First-principles data

| Formula | Space group | Functional | Result |
|---|---|---|---|
| Bi2Sn6Se9 | Cmcm | r2SCAN+rVV10 | mean Bader charge on bismuth atoms 1.07 e; mean Bader charge on tin atoms 0.94 e; mean Bader charge on selenium atoms -0.86 e |
| RhPt4B3 | Cc | DFT-r2SCAN | mean Bader charge on rhodium atoms -0.07 e; mean Bader charge on platinum atoms -0.27 e; mean Bader charge on boron atoms 0.38 e |
| CuBr-IV | - | r2SCAN+rVV10 | mean Bader charge on copper atoms 0.48 e; mean Bader charge on bromine atoms -0.48 e |
| monoclinic Ag<sub>5</sub>MnTe<sub>6</sub> | C2/m, monoclinic | r2SCAN+rVV10 | mean Bader charge on silver atoms 0.20 e; mean Bader charge on manganese atoms 0.92 e; mean Bader charge on tellurium atoms -0.32 e |
| orthorhombic CsOH | Pnma, orthorhombic | DFT-r2SCAN | mean Bader charge on cesium atoms 0.84 e; mean Bader charge on oxygen atoms -1.36 e; mean Bader charge on hydrogen atoms 0.52 e |
| monoclinic Zr<sub>4</sub>Rh<sub>3</sub>Pt | Pm, monoclinic | DFT-r2SCAN | mean Bader charge on zirconium atoms 1.63 e; mean Bader charge on rhodium atoms -1.56 e; mean Bader charge on platinum atoms -1.84 e |
| orthorhombic La<sub>3</sub>YGe<sub>2</sub>C | Immm, orthorhombic | DFT-r2SCAN | mean Bader charge on lanthanum atoms 1.49 e; mean Bader charge on yttrium atoms 1.66 e; mean Bader charge on germanium atoms -2.05 e; mean Bader charge on carbon atoms -2.04 e |
| C15 CaNi2 | Fd-3m | DFT-r2SCAN | mean Bader charge on calcium atoms 1.25 e; mean Bader charge on nickel atoms -0.63 e |
| orthorhombic HfNbAs | Pnma, orthorhombic | DFT-r2SCAN | mean Bader charge on hafnium atoms 1.29 e; mean Bader charge on niobium atoms 0.36 e; mean Bader charge on arsenic atoms -1.65 e |
| triclinic RbScHBP<sub>2</sub>O<sub>9</sub> | P-1, triclinic | DFT-r2SCAN | mean Bader charge on rubidium atoms 0.90 e; mean Bader charge on scandium atoms 2.22 e; mean Bader charge on hydrogen atoms 0.61 e; mean Bader charge on boron atoms 2.46 e; mean Bader charge on phosphorus atoms 3.90 e; mean Bader charge on oxygen atoms -1.55 e |
| rhombohedral CsUO<sub>2</sub>(NO<sub>3</sub>)<sub>3</sub> | R-3c, rhombohedral | DFT-r2SCAN | mean Bader charge on cesium atoms 0.94 e; mean Bader charge on uranium atoms 3.05 e; mean Bader charge on nitrogen atoms 0.89 e; mean Bader charge on oxygen atoms -0.60 e |
| monoclinic C<sub>4</sub>H<sub>12</sub>O<sub>3</sub>P<sub>2</sub> | C2/c, monoclinic | r2SCAN+rVV10 | mean Bader charge on carbon atoms -0.79 e; mean Bader charge on hydrogen atoms 0.08 e; mean Bader charge on phosphorus atoms 3.42 e; mean Bader charge on oxygen atoms -1.55 e |
| tetragonal La<sub>4</sub>BiSb<sub>2</sub> | I-42d, tetragonal | r2SCAN+rVV10 | mean Bader charge on lanthanum atoms 1.30 e; mean Bader charge on bismuth atoms -1.66 e; mean Bader charge on antimony atoms -1.78 e |
| Zr2VRh | P4/mmm | DFT-r2SCAN | mean Bader charge on zirconium atoms 1.17 e; mean Bader charge on vanadium atoms -0.55 e; mean Bader charge on rhodium atoms -1.78 e |
| triclinic KTlGeSeS<sub>2</sub> | P-1, triclinic | r2SCAN+rVV10 | mean Bader charge on potassium atoms 0.84 e; mean Bader charge on thallium atoms 0.59 e; mean Bader charge on germanium atoms 1.29 e; mean Bader charge on selenium atoms -0.87 e; mean Bader charge on sulfur atoms -0.92 e |
| triclinic C<sub>14</sub>H<sub>14</sub>Cl<sub>2</sub>HgN<sub>2</sub>O | P-1, triclinic | r2SCAN+rVV10 | mean Bader charge on nitrogen atoms -1.32 e; mean Bader charge on hydrogen atoms 0.08 e; mean Bader charge on mercury atoms 0.90 e; mean Bader charge on carbon atoms 0.22 e; mean Bader charge on oxygen atoms -1.17 e; mean Bader charge on chlorine atoms -0.59 e |
| orthorhombic Sr<sub>2</sub>Pd<sub>2</sub>Sn | Fdd2, orthorhombic | DFT-r2SCAN | mean Bader charge on strontium atoms 1.34 e; mean Bader charge on palladium atoms -1.06 e; mean Bader charge on tin atoms -0.56 e |
| orthorhombic LaSiP | Cmcm, orthorhombic | DFT-r2SCAN | mean Bader charge on lanthanum atoms 1.64 e; mean Bader charge on silicon atoms 0.06 e; mean Bader charge on phosphorus atoms -1.70 e |
| monoclinic La<sub>6</sub>SiAs<sub>2</sub>Se<sub>3</sub> | C2/m, monoclinic | r2SCAN+rVV10 | mean Bader charge on lanthanum atoms 1.61 e; mean Bader charge on silicon atoms -1.90 e; mean Bader charge on arsenic atoms -1.76 e; mean Bader charge on selenium atoms -1.42 e |
| monoclinic WO<sub>2</sub>IBr | Cc, monoclinic | r2SCAN+rVV10 | mean Bader charge on tungsten atoms 2.71 e; mean Bader charge on oxygen atoms -1.06 e; mean Bader charge on iodine atoms -0.19 e; mean Bader charge on bromine atoms -0.40 e |
| monoclinic C<sub>5</sub>H<sub>7</sub>Cl<sub>4</sub>N<sub>2</sub>Sb | P2<sub>1</sub>/c, monoclinic | r2SCAN+rVV10 | mean Bader charge on antimony atoms 1.67 e; mean Bader charge on carbon atoms 0.31 e; mean Bader charge on nitrogen atoms -1.33 e; mean Bader charge on hydrogen atoms 0.28 e; mean Bader charge on chlorine atoms -0.63 e |
| MoP2O7 | P21/c | r2SCAN+U | mean Bader charge on molybdenum atoms 2.55 e; mean Bader charge on phosphorus atoms 3.90 e; mean Bader charge on oxygen atoms -1.48 e |
| monoclinic C<sub>13</sub>H<sub>13</sub>NOS | P2<sub>1</sub>, monoclinic | r2SCAN+rVV10 | mean Bader charge on carbon atoms 0.12 e; mean Bader charge on hydrogen atoms 0.07 e; mean Bader charge on oxygen atoms -1.24 e; mean Bader charge on nitrogen atoms -1.30 e; mean Bader charge on sulfur atoms 0.09 e |
| monoclinic Ba<sub>2</sub>Mg<sub>6</sub>In | C2/m, monoclinic | DFT-r2SCAN | mean Bader charge on barium atoms 1.05 e; mean Bader charge on magnesium atoms 0.02 e; mean Bader charge on indium atoms -2.24 e |
| tetragonal Sc<sub>2</sub>Ni<sub>9</sub>Cu | P4/mmm, tetragonal | DFT-r2SCAN | mean Bader charge on scandium atoms 1.50 e; mean Bader charge on nickel atoms -0.34 e; mean Bader charge on copper atoms 0.02 e |
| triclinic C<sub>14</sub>H<sub>10</sub>Cl<sub>2</sub>N<sub>2</sub>O | P-1, triclinic | r2SCAN+rVV10 | mean Bader charge on carbon atoms 0.19 e; mean Bader charge on hydrogen atoms 0.16 e; mean Bader charge on oxygen atoms -1.24 e; mean Bader charge on nitrogen atoms -1.30 e; mean Bader charge on chlorine atoms -0.24 e |
| tetragonal RaSr<sub>2</sub>F<sub>6</sub> | I4/mmm, tetragonal | DFT-r2SCAN | mean Bader charge on radium atoms 1.74 e; mean Bader charge on strontium atoms 1.73 e; mean Bader charge on fluorine atoms -0.87 e |
| hexagonal Ti<sub>6</sub>MnAs<sub>2</sub> | P-62m, hexagonal | DFT-r2SCAN | mean Bader charge on titanium atoms 1.01 e; mean Bader charge on manganese atoms -2.24 e; mean Bader charge on arsenic atoms -1.92 e |
| tetragonal Sc<sub>5</sub>Mg<sub>2</sub>Ni<sub>2</sub>Pd | P4/mbm, tetragonal | DFT-r2SCAN | mean Bader charge on scandium atoms 1.33 e; mean Bader charge on magnesium atoms 0.65 e; mean Bader charge on nickel atoms -2.83 e; mean Bader charge on palladium atoms -2.29 e |
| monoclinic MgAu<sub>2</sub>Zn<sub>2</sub>Ga<sub>2</sub> | C2/m, monoclinic | DFT-r2SCAN | mean Bader charge on magnesium atoms 1.63 e; mean Bader charge on gold atoms -1.39 e; mean Bader charge on zinc atoms 0.39 e; mean Bader charge on gallium atoms 0.18 e |
| monoclinic La<sub>4</sub>SnAsSe<sub>2</sub> | P2/m, monoclinic | r2SCAN+rVV10 | mean Bader charge on lanthanum atoms 1.59 e; mean Bader charge on tin atoms -1.74 e; mean Bader charge on arsenic atoms -1.76 e; mean Bader charge on selenium atoms -1.42 e |
| cubic Gd<sub>3</sub>AlO | Pm-3m, cubic | DFT-r2SCAN | mean Bader charge on gadolinium atoms 1.11 e; mean Bader charge on aluminum atoms -1.84 e; mean Bader charge on oxygen atoms -1.50 e |